Task: estimate the vdW-DF3-opt2 result for the (110) face of V₃Rh₇ (C2/m) (14.5-Å-thick slab) (remark: doubtful: it includes the strain energy of another functional's geometry).
Answer: specific surface energy 2.92 J m-2

Task: estimate the DFT (PBEsol) result for CdGa2HfO6 (P-3m1).
Answer: bulk modulus 177 GPa

Task: estimate the PET-OMat-S (machine-learned potential) result for a scandium-for-ytterbium substitution in YbHg₂ (P6/mmm) (1 out of 12).
Answer: energy of substitution 0.34 eV

Task: estimate the r2SCAN meta-GGA result for Be₂Ge₂PAs₃ (C2).
Answer: V/N 19.2 A^3/atom

Task: estimate the HSE06 hybrid DFT result for Cu substituting for Pt (12-fold site) in Ti5Pt3 (P-4m2) (1 in 12).
Answer: electronic density of states near the Fermi level (within about 0.4 eV) 0.511 states/eV per atom

Task: estimate the DFT (PBEsol) result for the (112̄0) face of CsSrBiBr₆ (P312) (15.3-Å-thick slab).
Answer: CBM depth below vacuum 3.70 eV

Task: estimate the DFT (PBEsol) result for a gallium-for-germanium substitution in cadmium metagermanate perovskite (Pnma) (1 out of 8).
Answer: energy of substitution 0.99 eV

Q: What does r2SCAN meta-GGA give for W₃Co₂Rh (P1̄)?
A: The avg. distance from Rh to its 12 NNs is 2.686 Å.